r2SCAN0 gives tetragonal BiMnO4 in I41/amd, #141 (ferromagnetic alignment) a calculated band gap of 1.3 eV.